| formula | case | theory | remark | NQCC C_Q for ¹⁷O [MHz] |
|---|---|---|---|---|
| amorphous InGaZnO₄ (a-InGaZnO₄) | O atom (bonded to 1 Ga and 3 Zn; 2.89 Å from the defect) at an O vacancy (charge +2; the missing O was bonded to 1 Ga and 2 Zn; nearest metals Zn at 2.0 Å, Zn at 2.0 Å, Ga at 2.6 Å, Ga at 2.9 Å and In at 3.7 Å) | LAK on r2SCAN geometries | such values missed their lab check; a learned potential made the glass; includes a lasting rearrangement of the glass | -1.83 |